Computed values

ZnCd2F2Br4 in P4/mmm, No. 123 by PET-MAD-S 1.6 (machine-learned potential) -> bulk modulus 34 GPa
Ni2CuSn in Amm2, No. 38 by PET-OMat-S (machine-learned potential) -> bulk modulus 148 GPa
CaF2-type cobalt disilicide by DFT-PBE -> bulk modulus 173 GPa [experiment: CoSi2 (Fm-3m): bulk modulus 158 GPa (298 K, 660 A film on Si(100), from fitted C11 and C12, Brillouin scattering)]
MnGaSe2I in P2/m by MACE-MPA-0 (machine-learned potential) (remark: not the ground state) -> bulk modulus 34 GPa